{"formula": "ordered Hf0.5Zr0.5O2", "sg": "Pc, #7", "case": "S substituting for O, at an O site coordinated by 2 Hf and 2 Zr (mean distance 2.19 Å), magnetic moment 0 μB in charge state +6 and 1 μB in charge state +5", "xc": "DD-r2SCAN", "remark": "it has rearranged away from the named sites; one charge is never the lowest (negative U); an unsure charge correction; the carrier moves to other atoms on the way, and a lower barrier may exist; a lower structure may be missing; such barriers missed their lab check, and real ones can be far lower", "Eb,n (classical, CC diagram, q = +6 before capture) [eV]": 1.25, "non-radiative electron-capture barrier by Marcus theory, starting from charge state +6 [eV]": 0.09}
{"formula": "GeSe2 with an amorphous structure", "case": "reaction Ge-Se + HCl → Ge-Cl + H-Se of one molecule with one Ge-Se bond, one site picked for a low TS, d(Ge–Se) = 2.44 Å, CN(attacked Ge) = 2 Se, CN(leaving Se) = 2 Ge, θ(Ge–Se–Ge) = 94°, pre-reactive complex", "xc": "r2SCAN+rVV10", "remark": "a learned potential made the glass", "internuclear distance r between the attacked germanium and the leaving selenium [Å]": 2.49, "distance of the molecule's chlorine atom from the attacked germanium atom [Å]": 4.48, "r(Cl_mol···H_transferred) [Å]": 1.33, "separation between the departing selenium and the hydrogen being transferred [Å]": 2.11}
{"formula": "tetragonal rutile SnO2", "case": "Tc substituting for Sn, charge +2, spin 1/2, about D2h symmetry, nucleus: O with 1 Tc at 1.93 Å and 2 Sn at 2.14 to 2.17 Å, 1.93 Å from the atom with the most spin, mean of 4 alike", "xc": "PBEsol on HSE06 geometries", "isotropic part of the ¹⁷O hyperfine tensor [MHz]": -1.42, "uniaxial hyperfine constant b of the oxygen-17 nucleus (A∥ = a + 2b) [MHz]": -5.85, "¹⁷O quadrupole coupling constant [MHz]": 2.93, "local spin population from Voronoi analysis [electrons]": 0.036}
{"formula": "amorphous In-Ga oxide (In:Ga = 1:5)", "case": "O atom (bonded to 3 Ga; 2.43 Å from the defect) (the lower in coupling of 2 such) at an O vacancy (charge +2; the missing O was bonded to 1 In and 2 Ga; nearest metals Ga at 2.2 Å, Ga at 2.4 Å, Ga at 2.8 Å, Ga at 2.8 Å and In at 2.9 Å)", "xc": "LAK on r2SCAN geometries", "remark": "such values missed their lab check; a learned potential made the glass; the sign means little, as η is near 1", "¹⁷O C_Q [MHz]": -5.31}
{"formula": "amorphous In-Ga-Zn-O (In:Ga:Zn = 1:1:2)", "case": "Zn atom (bonded to 4 O; 3.90 Å from the defect) at an O vacancy holding one H (charge +1; as H on metal; the missing O was bonded to 2 Ga and 1 Zn; nearest metals Ga at 1.7 Å, Zn at 2.1 Å, Ga at 2.4 Å, Zn at 3.5 Å and Zn at 3.6 Å)", "xc": "DFT (r2SCAN)", "remark": "such values missed their lab check; a learned potential made the glass", "⁶⁷Zn quadrupole coupling C_Q (eQV_zz/h) [MHz]": -14.9, "electric field gradient asymmetry parameter": 0.40}
{"formula": "short-circuited Pt/BaTiO3/Pt heterostructure (tetragonal P4mm film, all layers (001)-oriented)", "case": "17-cation-plane film, BaO-ended, fcc Pt epitaxially strained to the film, abrupt interfaces, one polar domain, outermost cation layer at the top interface 100 % Sr, negative bound charge at the top interface", "xc": "RPBE on r2SCAN+rVV10 geometries", "remark": "not checked against measurements", "out-of-plane electric field E_film (negative if opposed to the polarization P) [MV/cm]": 0.7}
{"formula": "normal C–C bond with one extra S close to the SiO2/4H-SiC interface on the polar faces (model 4)", "case": "1.1 Å from the SiO2/4H-SiC(0001) Si-face interface (interface 1), on the 4H-SiC side", "xc": "HISS", "remark": "one site in one model; the defect moves or rebonds away from this site; not checked against measurements", "passivation reaction energy (negative if exothermic) exchanging atoms with orthorhombic S8 (Fermi level at mid-gap of 4H-SiC) [eV]": 1.30, "passivation reaction energy (negative if exothermic) from H2S, releasing H2 (Fermi level at mid-gap of 4H-SiC) [eV]": 1.79}
{"formula": "vacancy of oxygen at the 180-degree domain wall on (010) in polar orthorhombic (Pca21) HfO2", "case": "with the tetragonal pattern kept and the polar layers in register, at -1% biaxial strain across the polar axis, charge 0, defect at (0.25, 0.25, 0.25) of the non-polar parent's cell, 4-fold O site, one defect per 53 Å² of wall", "xc": "r2SCAN+rVV10", "remark": "not checked against measurements", "defect–domain-wall binding energy (positive = attractive) [eV]": -0.002, "absolute energy difference between the two domains [eV]": 0.000}
{"formula": "bixbyite In2O3", "sg": "Ia-3", "case": "Bi on In's site, charge +1, spin 1/2, on the In site with 6 O at a mean 2.19 Å, about C2 symmetry", "xc": "r2SCAN on HSE06 geometries", "total net spin on bismuth atoms [electrons]": 0.18, "total net spin on indium atoms [electrons]": 0.02, "total net spin on oxygen atoms [electrons]": 0.80}
{"formula": "wurtzite GaN", "sg": "P6_3mc, #186", "case": "interstitial H atom adjacent to Mn substituting for Ga, charge 0, spin 5/2, about C3v symmetry, nucleus: N with 4 Ga at 1.99 to 2.00 Å and 1 Mn at 2.46 Å, 2.46 Å from the atom with the most spin", "xc": "r2SCAN on HSE06 geometries", "remark": "in a test radical the isotropic part was over 25% off the all-electron value", "¹⁴N isotropic hyperfine coupling constant [MHz]": 6.28, "¹⁴N anisotropic hyperfine constant b (A∥ = a + 2b) [MHz]": 0.52}
{"formula": "isolated slab with 6 metal-atom layers built from bulk P42/nmc Hf0.5Zr0.5O2 in the (101) orientation", "case": "indexed on a 3.6 × 3.6 × 5.2 Å cell, Hf and Zr in alternate planes, bare, doped with 1 Ce for Hf per 45 Å² cell, dopants in the second cation layer", "xc": "PBEsol on r2SCAN+rVV10 geometries", "remark": "the same calculation in r2SCAN+rVV10 missed its lab check", "segregation energy per Ce atom from the film center, negative if favored [eV per Ce]": 0.020}
{"formula": "flat-constrained layered hexagonal Zn0.67Mg0.33O with 8.33% S substitution on the anion sublattice", "case": "stress-free, Zn32Mg16O44S4 SQS supercell, one configuration", "xc": "DFT (LDA)", "remark": "not checked against measurements", "E − Ewz [meV per formula unit]": 98.5}
{"formula": "monoclinic ZrO2", "case": "Ta substituting for Zr adjacent to Ge substituting for Zr, charge 0, spin 1/2, about C1 symmetry, nucleus: O with 1 Ta at 2.07 Å and 2 Zr at 2.12 to 2.20 Å, 2.61 Å from the atom with the most spin", "xc": "hybrid DFT (HSE06)", "remark": "this charge is never the stable one", "spin-up minus spin-down p occupation in the atom's PAW sphere [electrons]": 0.036}
{"formula": "Zn on a Ni site at the Σ9 (221)[1-10] symmetric tilt grain boundary of CsCl-structured NiAl", "case": "one solute per 0.74 nm² of boundary area", "xc": "DFT (r2SCAN)", "remark": "not checked against measurements; the cut leaves faces that lie above the crystal's plain ones", "Rice-Wang embrittlement energy per solute atom, signed negative for embrittlers and positive for cohesion enhancers, solute at its lowest-energy site on either fracture surface [eV]": -0.86, "ΔW_sep per unit area with the solute on its preferred fracture surface, at the most stable site [J/m^2]": -0.19, "fracture-surface segregation energy, lowest over the sites of both surfaces, relative to substitutional solute in bulk NiAl (negative = attractive) [eV]": -1.67}
{"formula": "hydroxylated α-Al2O3(0001) surface with 15.3 bridging OH groups per nm²", "case": "loss peak (mostly the O-H stretch of OH bonded to two Al; the lower in wavenumber of 2 such) in the infrared difference spectrum (after less before, reacting groups only, field normal to the surface, 20 cm-1 line width) of the step O-H* + HfBr4 → O-HfBr3* + HBr, slab model with a cell area of 1.4 nm²", "xc": "r2SCAN+rVV10", "remark": "such values missed their lab check in r2SCAN+rVV10; the product may have lower forms", "ω_harm [1/cm]": 3806}
{"formula": "the reaction CF* → C* + F* on Ru(0001) precovered with 5.9 N per nm²", "case": "1.02 nm² cell", "xc": "rev-vdW-DF2", "remark": "this method missed its lab check on clean surfaces' barriers", "activation energy from the adsorbed reactant [eV]": 1.55, "Ea,rev (from separately adsorbed products) [eV]": 1.08, "change in transition-state energy from the clean surface, with both energies relative to the gas [eV]": 1.10}
{"formula": "the reaction COOH* → CO* + OH* on Ir(100)", "xc": "harmonic transition-state theory on RPBE//rev-vdW-DF2", "lg(k_fwd/s⁻¹) at 200 °C": 8.5, "lg(k_fwd/s⁻¹) at 300 °C": 9.4, "lg(k_fwd/s⁻¹) at 400 °C": 10.1, "log10 kb (s⁻¹ per site, unit coverages) at 300 °C": 2.0}
{"formula": "amorphous In-Ga-Zn-O (In:Ga:Zn = 1:4:1)", "case": "Ga atom (neighbours O at 1.82, 1.83, 1.85 and 1.86 Å; nearest metal Ga at 3.05 Å), defect-free quenched configuration #3", "xc": "LAK ΔSCF on r2SCAN geometries", "remark": "not checked against measurements; a learned potential made the glass", "Ga 2p chemical shift in binding energy, referenced to the average of all Ga sites in the defect-free film [eV]": -0.12}
{"formula": "atomic Al adsorbed on Al/Rh-terminated RhAl(110) precovered with 5.9 Cl per nm²", "case": "periodic surface cell of 1.01 square nanometres", "xc": "rev-vdW-DF2", "remark": "this method missed its lab check on clean surfaces; an adsorbed state may be short-lived", "formation energy relative to the Al bulk phase [eV]": -0.14, "shift in adsorption energy vs. the clean surface (positive if weaker) [eV]": 0.46}
{"formula": "amorphous In-Zn oxide (In:Zn = 1:5)", "case": "Zn atom (neighbours O at 1.89, 1.95, 1.96 and 2.06 Å; nearest metal Zn at 2.74 Å), defect-free, quenched sample 3", "xc": "LAK ΔSCF on r2SCAN geometries", "remark": "not checked against measurements; a learned potential made the glass", "Zn 2p chemical shift in binding energy, referenced to the average of all Zn sites in the defect-free film [eV]": -0.14}
{"formula": "single Ni adatom at a type-A step edge (square microfacet) of Os(0001)", "xc": "transition-state theory on r2SCAN+rVV10", "remark": "this method missed its lab check on barriers; the program warned about an electronic state", "adatom jump rate per path on the terrace at 25 °C [s⁻¹]": 380000, "adatom jump rate per path on the terrace at 100 °C [s⁻¹]": 9.7e+06, "adatom jump rate per path on the terrace at 250 °C [s⁻¹]": 3.9e+08, "adatom jump rate per path on the terrace at 400 °C [s⁻¹]": 3.1e+09}
{"formula": "gaseous LaCl3(NHMe2)", "case": "name: trichloro(dimethylamine)lanthanum", "xc": "binary-encounter-Bethe (BEB) theory on G0W0 levels//ωB97X-D3(BJ)", "remark": "not checked against measurements", "peak value of the total electron ionisation cross-section Q_ion [Å²]": 24.4, "electron energy at the peak of the ionisation cross section [eV]": 69}
{"formula": "AlN(0001) after 4.0 HCl per nm² adsorb on a surface having three Al–OH and one Al–H2O per four top-layer Al atoms", "case": "in-plane supercell area: 1.00 nm2", "xc": "RPBE//r2SCAN+rVV10", "remark": "a rebuilt layer, which a real surface needn't reach; the polar slab has an unscreened field; the starting surface has a lower form", "vacuum-level shift ΔE_vac from the unmodified surface, with the slab-interior potential as reference [eV]": 1.01}
{"formula": "α-quartz SiO2", "case": "C substituting for Si adjacent to Al substituting for Si, lowest formation energy configuration for each q", "xc": "DD-r2SCAN", "remark": "not checked against measurements", "transition level ε(+1/0) measured from the VBM [eV]": 2.15, "shift per unit pressure of the (+1/0) defect level measured from the valence band edge, ET − EV [meV/GPa]": 21, "shift per unit pressure of the (+1/0) trap depth measured from the conduction band edge, EC − ET [meV/GPa]": 108}
{"formula": "Ge(100)-p(2×2) (clean, buckled dimers)", "case": "surface Ge atom (bonded to 3 Ge, and to N of the adsorbate; 0.7 Å below the adsorbate-free surface's top heavy atom) beside intact adsorbed NH3, at a coverage of 0.78/nm²", "xc": "r2SCAN ΔSCF on r2SCAN+rVV10 geometries", "remark": "a 3p hole stands in for the 3d one", "EB(Ge 3d5/2) (adsorbate-free surface E_vac = 0, calibrated to one experimental line) [eV]": 34.25, "binding energy offset of the germanium 3d5/2 photoemission peak from the substrate's own peak [eV]": 0.45, "Ge 3d5/2 initial-state shift vs. the substrate line [eV]": 0.28, "Ge 3d5/2 final-state shift vs. the substrate line [eV]": 0.17}
{"formula": "Cl-modified TiN(100) (N → 3 Cl, 2.8 per nm²), initially bare", "case": "recoil ejection of N from the surface, primary knock-on atom N, 2.65 Å deeper than the outermost atom, 4 N–Ti bonds to the slab, directed along the normal toward vacuum, 0.71 nm² cell, 0 K", "xc": "r2SCAN+rVV10 on r2SCAN geometries", "remark": "not checked against measurements", "energy cost of removing a neutral nitrogen atom with all atomic positions fixed [eV]": 8.36}
{"formula": "cubic Y2O3", "sg": "Ia-3, #206", "case": "Zr substituting for Y adjacent to Ge substituting for Y, charge +1, spin 1/2, on the Y site with 6 O at a mean 2.28 Å and the Y site with 6 O at a mean 2.28 Å, about C1 symmetry, nucleus: Zr with 6 O at 2.00 to 2.21 Å, part of the defect, 3.87 Å from the atom with the most spin", "xc": "PBEsol on HSE06 geometries", "remark": "this charge is never the stable one; the isotropic part is numerically unsure by about 3 MHz; the isotropic part lacks core polarization", "isotropic ⁹¹Zr HFCC [MHz]": 1.06}
{"formula": "amorphous In-Ga oxide (In:Ga = 1:2)", "case": "O atom (bonded to 3 In and 1 Ga; 3.06 Å from the defect) at interstitial H (charge -1; as H on metal; nearest metals Ga at 1.7 Å, In at 1.9 Å, Ga at 3.1 Å, Ga at 3.2 Å and In at 3.2 Å)", "xc": "DFT (r2SCAN)", "remark": "not checked against measurements; a learned potential made the glass; usually not the lowest form at this charge; includes a lasting rearrangement of the glass; without the cell's charged background, about 0.2 eV higher per unit of positive charge; with the core hole its sign may differ", "initial-state contribution to the O 1s binding energy shift from the average over O atoms in the defect-free film [eV]": 0.35, "initial-state O 1s core-level binding energy shift relative to the same atom in the defect-free structure [eV]": -0.09}
{"formula": "cation–anion codoped Pca2₁ HfO2 (Y on 3.12% of cation sites, F on 1.56% of anion sites)", "case": "at zero stress, single quasirandom Hf31YO63F supercell without domain walls, tensor axes: 1 long axis, 3 along P (P = 0 in fluorite)", "xc": "DFT (LDA)", "remark": "not checked against measurements", "piezoelectric strain constant d33 [pm/V]": -2.5, "piezoelectric strain constant d31 [pm/V]": -1.4, "piezoelectric strain constant d32 [pm/V]": -1.8, "piezoelectric strain constant d15 [pm/V]": -1.6, "piezoelectric strain constant d24 [pm/V]": 7.4, "effective piezoelectric coefficient d33,f of a clamped film along c [pm/V]": -3.62}
{"formula": "C2H5C5H4 overlayer on Al–Ru-terminated RuAl(110)", "case": "periodic surface cell of 1.01 square nanometres", "xc": "rev-vdW-DF2", "eΦ at an adsorbate coverage of 3.9 per nm² [eV]": 3.28, "mean Bader charge per adsorbate at 3.9 per nm² [e]": -0.99}
{"formula": "a shorted capacitor of tetragonal (P4mm) PbZr0.5Ti0.5O3 (001) between V(001) electrodes", "case": "17 cation planes thick, ending in PbO, ordered alloy, bcc V strained to fit the film, single domain, planes counted from the interface that the polarization points away from", "xc": "r2SCAN+rVV10", "remark": "not checked against measurements; the electrode is strained by up to 5.3%; an interface reacted", "average cation Bader charge in cation layer 7 [e]": 1.40, "average cation Bader charge in cation layer 8 [e]": 2.46, "average cation Bader charge in cation layer 9 [e]": 1.40, "average cation Bader charge in cation layer 10 [e]": 2.46, "average cation Bader charge in cation layer 11 [e]": 1.40, "average cation Bader charge in cation layer 12 [e]": 2.46}
{"formula": "glassy Ga2O3", "case": "O atom (bonded to 3 Ga; 2.48 Å from the defect) at interstitial H (charge +1; as a hydroxyl; nearest metals Ga at 2.3 Å, Ga at 2.6 Å, Ga at 2.7 Å, Ga at 2.7 Å and Ga at 2.9 Å)", "xc": "DFT (r2SCAN)", "remark": "not checked against measurements; a learned potential made the glass; without the cell's charged background, about 0.2 eV higher per unit of positive charge; with the core hole its sign may differ", "initial-state contribution to the O 1s binding energy shift from the average over O atoms in the defect-free film [eV]": -0.57, "initial-state O 1s core-level binding energy shift relative to the same atom in the defect-free structure [eV]": 0.14}